With LAK on r2SCAN geometries, we obtain for an H atom (neighbours Ga at 1.69 Å (which has 4 O), In at 2.23 Å (5 O); nearest O at 2.52 and 2.54 Å) at an O vacancy holding one H (charge +1; as H on metal; the missing O was bonded to 2 In, 1 Ga and 1 Zn; nearest metals Ga at 2.0 Å, In at 2.3 Å, Zn at 2.3 Å, In at 2.4 Å and Zn at 3.3 Å) in a-InGaZnO4 (remark: such values missed their lab check, which had only other elements; a learned potential made the glass) a C_Q(²H) of 0.050 MHz and an EFG asymmetry parameter η of 0.38.

Calculations on an H atom (neighbours Ga at 1.63 Å (which has 2 O), Ga at 1.70 Å (5 O); nearest O at 2.37 and 2.51 Å) at an O vacancy holding one H (charge -1; as H on metal; the missing O was bonded to 3 Ga; nearest metals Ga at 1.3 Å, Ga at 2.0 Å, Ga at 2.4 Å, Ga at 3.0 Å and Ga at 3.5 Å) in amorphous GaZnO_x (Ga/Zn = 5/1) with LAK on r2SCAN geometries (remark: such values missed their lab check, which had only other elements; a learned potential made the glass; metals trap two of the electrons, and in HSE06 such forms are almost never as stable as charge +1) yield a C_Q(²H) of 0.111 MHz and an EFG asymmetry parameter η of 0.10.

Calculations on an H atom (of a hydroxyl; nearest O at 0.984 and 1.92 Å; its O has In at 2.12 Å (which has 5 O), In at 2.23 Å (6 O), In at 2.25 Å (6 O)) at interstitial H (charge -1; as a hydroxyl; nearest metals In at 2.6 Å, In at 2.6 Å, In at 2.6 Å, In at 2.8 Å and In at 3.1 Å) in amorphous In-Ga oxide (In:Ga = 3:1) with r2SCAN (remark: such values missed their lab check, which had only other elements; a learned potential made the glass; it may ionize in a larger cell; metals trap two of the electrons, and in HSE06 such forms are almost never as stable as charge +1; includes a lasting rearrangement of the glass) yield a C_Q(²H) of 0.236 MHz and an EFG asymmetry parameter η of 0.02.

With LAK on r2SCAN geometries, we obtain for an H atom (neighbours Ga at 1.61 Å (which has 3 O), Ga at 1.97 Å (5 O); nearest O at 2.42 and 2.55 Å) at interstitial H (charge -1; as H on metal; nearest metals Ga at 1.6 Å, Ga at 2.0 Å, Ga at 2.8 Å, In at 3.2 Å and In at 3.2 Å) in amorphous InGaO_x (In/Ga = 1/1) (remark: such values missed their lab check, which had only other elements; a learned potential made the glass; usually not the lowest form at this charge) a C_Q(²H) of 0.071 MHz and an EFG asymmetry parameter η of 0.21.